{"compound": "monoclinic HfO2", "space_group": "P21/c", "system": "La at the Hf position, charge 0, spin 1/2, about C1 symmetry, nucleus: Hf with 7 O at 2.02 to 2.29 Å, 3.89 Å from the atom with the most spin", "method": "DD-PBE0 on HSE06 geometries", "remark": "the isotropic part lacks core polarization", "isotropic hyperfine coupling constant of ¹⁷⁷Hf [MHz]": 3.49, "axial hyperfine constant b of hafnium-177 with A∥ = a + 2b [MHz]": 3.20}